First-principles data

Formula & Symmetry & Case & observed & Method & Remark & Result \\
\hline
Ruddlesden-Popper ZrSr2O4 & I4/mmm, #139 & - & - & HSE06@PBE & - & calculated band gap 5.13 eV \\
InAlC3N6 & R3c, #161 & - & - & DFT (r2SCAN) & - & calculated smallest direct gap 2.879 eV \\
In8CoTm2 & P4/mmm, #123 & - & - & DFT (PBE) & - & volume 23.2 Å³ per atom \\
CsMo2Se6 & Fd-3m & - & - & SevenNet-0 (machine-learned potential) & - & bulk modulus 35 GPa \\
4H-SiC & - & started as P63mc (form 1) & - & PET-OMat-S (machine-learned potential) & - & energy relative to the P3m1 structure -539.2 meV/atom \\
Re3S4Se2 & - & sheet & - & revPBE & doubtful & work function 3.94 eV \\
cubic TiPbO3 & Pm-3m, #221 & - & - & GW (G₀W₀@PBEsol) & doubtful: the step to a band edge, which was taken from another method's bands, may not hold here & calculated band gap 3.04 eV \\
layered hexagonal AlN & P63/mmc & at 10 GPa & AlN (adamantine, P63mc) at ambient pressure: band gap = 6.2 eV (300 K) & LDA (VWN) & - & calculated band gap 3.71 eV \\
α-Si3N4 & - & -1% uniaxial strain along [0001] & Si3N4 (amorphous): electron mass = 0.5 m_e (film, approximate value) & GFN1-xTB (tight binding) & - & electron effective mass 0.85 electron masses \\
HgY & R-3m, #166 & - & - & DFT (r2SCAN) & - & density of states within about 0.2 eV of the Fermi level 0.716 states/eV per atom; mean Fermi velocity 6.102 10⁵ m/s; shear modulus (Hill average) 24.68 GPa; Young's modulus (Hill average) 65.16 GPa; energy relative to the CsCl type structure 141.7 meV/atom; Poisson's ratio (Hill average) 0.320 \\
NiCoGeSi & P2_1, #4 & -1% biaxial strain in the (010) plane & - & r²SCAN+rVV10 & - & density of states within about 0.2 eV of the Fermi level 0.445 states/eV per atom \\
Ge5Si & Imm2, #44 & -2% uniaxial strain along [100] & - & HSE06@PBE & - & calculated band gap 0.71 eV \\